First-principles data

## SmBi2O4Br in P4/mmm
HSE06 results
total magnetic moment per atom: 0.62 μB/atom

## NiZrF6 (nickel zirconium fluoride) in Fm-3m, +0.75% biaxial strain in the (001) plane
PBEsol results
total magnetic moment per atom: 0.25 μB/atom

## GdCo2Si2 (gadolinium cobalt silicide) in P4/mmm, on the lattice of GdIr2Si2
PBEsol results
total magnetic moment per atom: 0.11 μB/atom

## Fe2Pd2Al in R-3m
LDA results
total magnetic moment per atom: 1.10 μB/atom